formula & symmetry & system & method & remark & ionization potential (IP) [eV] & observed \\
\hline
SbGaSe2Te & - & ultrathin sheet & PBE & doubtful & 4.26 & - \\
Mo3SeS5 & Cm & ultrathin sheet, 2L & PBE+D3(BJ) & doubtful & 5.06 & - \\
BiInSe2Te & R3m & sheet, 2 layers & PBEsol & doubtful & 5.46 & - \\
lithium tetrabromoaluminate & Cmmm & (100) slab, t_film = 16.8 Å & SCAN & - & 6.38 & - \\
potassium chloride & - & thin (110)-oriented layer, roughly 9 angstroms thick & r²SCAN & - & 6.15 & - \\
HfWN2O2 & Pc & (010) surface, 5.0 Å film & PBEsol & - & 7.41 & - \\
InAlPBi & R3m & (11-20) slab, t_film = 4.3 Å & PBEsol & - & 5.04 & - \\
t-tellurium & - & (0001) slab, t_film = 6.0 Å & PBE+D3(BJ) & - & 5.32 & Te (P3121): ionisation energy 4.9 eV (photoemission threshold) \\
monoclinic HfO2 & P21/c & (010) surface, 10.3 Å film & PBEsol & doubtful: the cell's symmetry or starting geometry may have kept it from a lower structure & 3.63 & - \\
GaAlN2 & - & (11-20) film, about 8 Å thick, with B for the outermost Ga & PBEsol & - & 5.35 & - \\
ferruccite (NaBF4) & Cmcm & (001) surface, 10.3 Å film & r²SCAN & - & 9.78 & - \\
zirconium silicate & I41/amd & (100) slab, t_film = 9.9 Å & PBE & - & 7.50 & - \\
ordered Hg0.8Zn0.2Te & R3m & (11-20) slab, t_film = 4.5 Å & LDA & - & 5.31 & - \\
2H-tungsten ditelluride & - & ultrathin sheet, 3L & r²SCAN & - & 4.74 & - \\
BiSbTe2Se & R3m & ultrathin sheet, 2L & r²SCAN+D3(BJ) & doubtful & 5.63 & - \\
ordered Sn0.5Si0.5O2 & Pmn21 & (100) slab, t_film = 4.4 Å & PBE+D3(BJ) & - & 6.70 & - \\